Calculated properties

* the first transition state in the aqueous oxidation of the Si-C bond of Si(OSiH3)3-CH3 (a cluster model of a low-k organosilicate) by H2O2 with F⁻, 3 further explicit waters, etchant at 1 mol/L, its parts already together, multistep oxidation; at this point: Si-O forms and H transfer: B3LYP-D4/C-PCM Si-C distance (bond to the leaving group) 1.853 Å, magnitude of the imaginary frequency 105 cm-1, Si-O distance (forming bond) 2.269 Å, angle between the forming bond and the bond to the leaving group 81 degrees
* AlH(CH3)2 + SiH2Cl2 → AlH(CH3)Cl + SiH2ClCH3 TS (ligand exchange, gas phase), singlet path: ωB97X-D3(BJ) Si-C distance (forming bond) 2.13 Å, Si-C Mayer bond order (forming bond) 0.69
* third transition state in the aqueous cleavage of the Si-C bond of SiF3-CH3 (a cluster model of a low-k organosilicate) by F⁻ with NH4⁺, 3 further explicit waters, etchant at 1 mol/L, its parts already together, associative path; at this point: Si-C breaks and H transfer: B3LYP-D4/C-PCM Si-C distance (bond to the leaving group) 2.148 Å, magnitude of the imaginary frequency 1507 cm-1
* gaseous SiMe(OEt)2⁺, singlet, cation of: diethoxo(methyl)silicon: ωB97X-D3(BJ) Si-C distance (center to ligand) 1.814 Å, Si-O distance (center to ligand) 1.567 Å, smallest C-Si-O angle 118 degrees, largest C-Si-O angle 119 degrees, O-Si-O angle 124 degrees
* gaseous SiMeCl⁻, doublet, anion of: chloro(methyl)silicon: ωB97X-D3(BJ) Si-C distance 1.944 Å, Si-Cl distance 2.248 Å, C-Si-Cl angle 94 degrees
* transition state of the gas-phase reaction Al(CH3CH(CH3)O)(CH3)2 + Si(NH2)4 → Al(CH3CH(CH3)O)(CH3)(NH2) + Si(CH3)(NH2)3, singlet path; second reactant: a molecular model of an amino group; surface modeled: silicon nitride: ωB97X-D3(BJ) (remark: another of the model's groups binds in the highest saddle, which may lie too low) Si-C distance (forming bond) 2.53 Å, Si-C Mayer bond order (forming bond) 0.34
* gaseous Si(vinyl)(OMe)3: PBE0-D3(BJ) Si-C distance (centre to ligand) 1.846 Å, shortest Si-O distance (centre to ligand) 1.627 Å, longest Si-O distance (centre to ligand) 1.638 Å, intrinsic atomic orbital charge on the central Si 1.68 e, Bader charge on the central Si 3.18 e
* gaseous SiEt: PBE0-D3(BJ) Si-C distance (centre to ligand) 1.890 Å, intrinsic atomic orbital charge on the central Si 0.26 e, Bader charge on the central Si 0.72 e
* gaseous Si(nBu)Cl2⁺, singlet, cation of: butyldichlorosilicon: ωB97X-D3(BJ) Si-C distance (center to ligand) 1.827 Å, Si-Cl distance (center to ligand) 1.973 Å, C-Si-Cl angle 121 degrees, Cl-Si-Cl angle 115 degrees
* second transition state in the aqueous cleavage of the Si-C bond of Si(OH)2F-CH2SiH3 (a cluster model of SiC or SiCO) by OH⁻, 3 further explicit waters, etchant at 1 mol/L, associative path; at this point: Si-C breaks and H transfer: B3LYP-D4/C-PCM Si-C distance (bond to the leaving group) 2.734 Å, magnitude of the imaginary frequency 245 cm-1
* intermediate in the aqueous cleavage of the Si-C bond of Si(CH2SiH3)(OH)2-CH2SiH3 (a cluster model of SiC or SiCO) by F⁻, 3 further explicit waters, etchant at 1 mol/L, associative path; at this point: adduct: B3LYP-D4/C-PCM Si-C distance (bond to the leaving group) 1.888 Å, Si-F distance (new bond) 1.866 Å, angle between the new bond and the bond to the leaving group 88 degrees
* first transition state in the aqueous oxidation of the Si-C bond of Si(OSiH3)3-CH3 (a cluster model of a low-k organosilicate) by H2O2, 3 further explicit waters, etchant at 1 mol/L, multistep oxidation; at this point: Si-O forms and 2 H transfers: B3LYP-D4/C-PCM Si-C distance (bond to the leaving group) 1.871 Å, magnitude of the imaginary frequency 433 cm-1, Si-O distance (forming bond) 1.931 Å, angle between the forming bond and the bond to the leaving group 86 degrees
* SiF3–CH2SiH3 in an aqueous environment, before any attack on the bond shown by the dash: B3LYP-D4/C-PCM Si-C distance (bond to the leaving group) 1.812 Å
* the first transition state in the aqueous cleavage of the Si-C bond of SiF3-CH3 (a cluster model of a low-k organosilicate) by H3PO4, 3 further explicit waters, etchant at 1 mol/L, associative path; at this point: Si-O forms: B3LYP-D4/C-PCM Si-C distance (bond to the leaving group) 1.839 Å, magnitude of the imaginary frequency 136 cm-1, Si-O distance (forming bond) 2.221 Å, angle between the forming bond and the bond to the leaving group 84 degrees
* product complex of the gas-phase silylation Ni(CH2CHCH2)Cp + Si2H6 → Ni(SiH3)Cp + SiH3CH2CHCH2, singlet: ωB97X-D3(BJ) Si-C distance (bond that the reaction forms) 1.88 Å, Si-C Mayer bond order (bond that the reaction forms) 1.03
* gaseous SiMe3(OPh), name: trimethyl(phenoxy)silane: ωB97X-D3(BJ) Si-C distance (center to ligand) 1.866 Å, Si-O distance 1.673 Å, smallest C-Si-C angle 110 degrees, largest C-Si-C angle 112 degrees, smallest C-Si-O angle 105 degrees, largest C-Si-O angle 109 degrees
* first transition state in the aqueous cleavage of the Si-C bond of Si(OH)3-CH2OH (a cluster model of a low-k film, as made or after a plasma) by HF, 3 further explicit waters, etchant at 1 mol/L, associative path; at this point: Si-F forms and 3 H transfers: B3LYP-D4/C-PCM Si-C distance (bond to the leaving group) 1.896 Å, magnitude of the imaginary frequency 266 cm-1, Si-F distance (forming bond) 1.959 Å, angle between the forming bond and the bond to the leaving group 87 degrees
* gaseous SiMeCl3⁻, doublet, anion of: trichloro(methyl)silane: ωB97X-D3(BJ) Si-C distance 1.886 Å, shortest Si-Cl distance (center to ligand) 2.125 Å, longest Si-Cl distance (center to ligand) 2.284 Å, smallest C-Si-Cl angle 96 degrees, largest C-Si-Cl angle 104 degrees, smallest Cl-Si-Cl angle 98 degrees
* the product complex of the gas-phase reaction Hf(CH3)2Cp2 + SiH(OSiH3)3 → HfH(CH3)Cp2 + Si(CH3)(OSiH3)3, singlet; second reactant: a molecular model of a hydride; surface modeled: silica: ωB97X-D3(BJ) Si-C distance (bond that the reaction forms) 1.84 Å, Si-C Mayer bond order (bond that the reaction forms) 1.20
* the gas-phase ligand exchange SiH3N(CH3)2 + Al(CH3)3 → SiH3CH3 + Al(N(CH3)2)(CH3)2: ωB97X-D3(BJ) Si-C distance (new bond in the first product) 1.87 Å, Si-C Mayer bond order (new bond in the first product) 1.10, Hirshfeld charge on the Si in the first product 0.31 e, Al-N distance (new bond in the second product) 1.78 Å, Al-N Mayer bond order (new bond in the second product) 1.14, Hirshfeld charge on the Al in the second product 0.57 e
* second intermediate in the aqueous cleavage of the Si-C bond of SiF3-CH3 (a cluster model of a low-k organosilicate) by water (helped by ethylenediamine), 3 further explicit waters, etchant at 1 mol/L, associative path; at this point: adduct: B3LYP-D4/C-PCM Si-C distance (bond to the leaving group) 1.918 Å
* the product complex of the gas-phase ligand exchange Ir(CH2CHCH2)(CO)3 + SiH2Cl2 → IrCl(CO)3 + SiH2ClCH2CHCH2, singlet: ωB97X-D3(BJ) Si-C distance (bond that the reaction forms) 1.86 Å, Si-C Mayer bond order (bond that the reaction forms) 1.08
* third transition state in the aqueous cleavage of the Si-C bond of Si(OSiH3)(OH)2-CH3 (a cluster model of a low-k organosilicate) by water, 3 further explicit waters, in pure water, associative path; at this point: Si-C breaks and 2 H transfers: B3LYP-D4/C-PCM Si-C distance (bond to the leaving group) 2.296 Å, magnitude of the imaginary frequency 1204 cm-1
* gaseous SiMeCl2⁻, singlet, anion of: dichloro(methyl)silicon: ωB97X-D3(BJ) Si-C distance 1.921 Å, Si-Cl distance (center to ligand) 2.217 Å, C-Si-Cl angle 95 degrees, Cl-Si-Cl angle 98 degrees